Computed values

* Ag10P2S8I3Cl [Cm]: DFT-PBE formation energy -0.2 eV per atom
* trigonal Ge₇C [P3m1], neutral C on the Ge site (site 3 of 7), cell size N_atoms = 32: DFT (LDA) density of states within about 0.4 eV of the Fermi level 0.132 states/eV per atom
* trigonal MoSSe [P3m1], As substitutional on Se (site 2 of 4), 1 of 12 replaced: PBE+D3(BJ) lattice constant a 3.209 Å, lattice constant c 24.61 Å, mean distance from the doped site to its 3 nearest neighbours 2.533 Å, change in volume per atom -0.597 %
* ilmenite FeTiO₃ [R3̄], Co substitutional on Fe, 1 of 8 replaced: HSEsol net spin moment of the cell 31 μB, largest spin moment on one atom 3.440 μB
* tetragonal sodium hydride [I4/mmm], +1% biaxial strain in the (001) plane: rSCAN theoretical widest gap near the Fermi level 4.240 eV, theoretical gap between filled and empty levels 4.240 eV
* NiAs-type magnesium telluride(101̄0) surface [P6₃/mmc], 14.7 Å thick film: PET-OMat-S (machine-learned potential) surface energy 0.4 J/m²
* tetragonal Tl₂Au(101) surface [I4/mcm], 9.1 Å thick film: optB88-vdW (remark: doubtful: it includes the strain energy of another functional's geometry) surface energy 0.5 J/m²
* hexagonal ordered Pd₃Zn₀.₅Hg₀.₅ [P6̄m2]: DFT (LDA) density 12.87 g/cm³, mean distance to the nearest neighbour 2.713 Å, lattice constant a 5.470 Å, lattice constant c 4.506 Å, mean distance from Zn to its 12 nearest neighbours 2.739 Å, mean distance from Hg to its 12 nearest neighbours 2.749 Å
* SnGeS3Se [C2/m], Br substituting for S (next to 1 Ge and 2 Sn), 1 in 12: DFT-r2SCAN substitution energy -0.5 eV
* Sn2Ge5Si [P3m1], Sb substituting for Si, 1 in 4: DFT-r2SCAN lattice constant a 4.189 Å, lattice constant c 13.71 Å, mean distance from the doped site to its 4 nearest neighbours 2.754 Å, change in volume per atom 2.285 %
* rhombohedral ordered AlTe₀.₅Se₀.₅ [R3m], freestanding sheet, 3 layers thick: PBE+SOC (remark: doubtful) ionization potential 4.6 eV
* half-Heusler ScAuSn [F-43m], Sb substituting for Sn, 1 in 8: DFT-r2SCAN (remark: doubtful: it includes the strain energy of another functional's geometry) substitution energy 0.4 eV